Computed values

## outward diffusive transport of C at the mixed Si–Ti termination of TiSi(210), axes b < c < a, 1.0 C atoms/nm², from its most stable site up to 2.15 Å deep to that on the surface
BEEF-vdW on rescaled rev-vdW-DF2 geometries results
remark: not checked against measurements; a host atom moved far off its site
ZPE-uncorrected overall barrier: 0.86 eV

## Al₂O₃ (amorphous, clean surface), etch step *OH + *OH → *O + H2O(g) (H2O forming from OH and a neighbouring OH; once the site has reacted with 2 HCl), one O whose initial neighbour distances are H 0.97, Al 1.85, Al 1.88, Al 2.40 Å, with the 0.97 Å bond the one that breaks, in a 1.11 nm² cell
RPBE//r2SCAN+rVV10 results
remark: not checked against measurements; a higher saddle may lie on the way; includes a rearrangement after desorption; one patch of a glass that a learned potential made; the initial surface may have a lower form
overall energy barrier (largest increase from any state to a subsequent one, including desorption): 2.03 eV